Calculated properties

harmonic transition-state theory on optB88-vdW//rev-vdW-DF2 run on reaction Cu(hfac)(vtms)* → Cu(hfac)* + vtms* on Al-terminated θ-CuAl2(001) precovered with 15.9 Al per nm², 1.83 nm² cell, hfac: hexafluoroacetylacetonate, vtms: vinyltrimethylsilane, SiC5H12 (remark: the same calculation in rev-vdW-DF2 missed its lab check on clean surfaces' barriers; the surface itself rearranges; a bond is so stretched that an adsorbate may be little more than its pieces; an adsorbed state may be short-lived; it may split as it lands; only an estimate, as no saddle converged; may be too fast, as any rise to the separated fragments isn't counted; further bonds break past the saddle) finished: 200 °C forward rate constant, log10(k/s⁻¹) = 9.4, 300 °C forward rate constant, log10(k/s⁻¹) = 10.0, 400 °C forward rate constant, log10(k/s⁻¹) = 10.5
harmonic transition-state theory on r²SCAN+rVV10//rev-vdW-DF2 run on surface reaction between Al(CH3)3I* and MoO2I* giving Al(CH3)2I* and MoO2(CH3)I* on molybdenum (321) (remark: the same calculation in rev-vdW-DF2 missed its lab check on barriers; only an estimate, as no saddle converged; further bonds break past the saddle) finished: log₁₀(k1/s⁻¹), forward step, per site with θ = 1 for each adsorbed reactant, T = 200 °C = -2.0, log₁₀(k1/s⁻¹), forward step, per site with θ = 1 for each adsorbed reactant, T = 300 °C = 0.4, log₁₀(k1/s⁻¹), forward step, per site with θ = 1 for each adsorbed reactant, T = 400 °C = 2.1, log10 of the reverse reaction rate per site in s⁻¹ at unit coverages and 300 °C = -10.5